At the ωB97X-D3(BJ) level, the encounter complex for gas-phase conversion of TaCl5 and AlH(CH3)2 into TaHCl4 and Al(CH3)2Cl by ligand exchange (multiplicity: singlet) shows a r_Ta–Cl (bond cleaved in the reaction) of 2.54 angstrom, a Mayer bond order of the Ta–Cl bond broken in the reaction of 0.57, a r_Al–H (bond cleaved in the reaction) of 1.58 angstrom, a Mayer bond order of the Al–H bond broken in the reaction of 0.97, a d(Ta–H) for the bond formed by the reaction of 4.03 angstrom and a Mayer bond order of the Ta–H bond formed in the reaction of 0.00.
According to ωB97X-D3(BJ), gaseous TaCl3(NH2) (name: amidotrichlorotantalum) has a tantalum–chlorine distance (centre to ligand) of 2.299 angstrom, a Ta–N interatomic distance of 1.944 angstrom, a smallest angle between two Ta–Cl bonds at the same Ta atom of 107 deg, a max. bond angle Cl-Ta-Cl of 120 deg, a smallest Cl–Ta–N valence angle of 104 deg and a max. bond angle Cl-Ta-N of 114 deg.
At the ωB97X-D3(BJ) level, the gas-phase ligand exchange TaBr5 + SiCl4 → TaBr4Cl + SiBrCl3 shows a newly formed Ta–Cl bond distance in product 1 of 2.31 angstrom, a Ta–Cl Mayer bond order in the first product (new bond) of 1.17, a partial atomic charge (Hirshfeld) on Ta in product 1 of 0.50 e, a r_Si–Br (new bond in product 2) of 2.18 angstrom, a Mayer's bond order for the new silicon-bromine bond in the second-listed product of 1.25 and a q_Hirshfeld(Si) in product 2 of 0.32 e.
According to ωB97X-D3(BJ), gaseous TaCl⁻ (quartet, anion of: tantalum monochloride) has a Ta–Cl interatomic distance of 2.431 angstrom.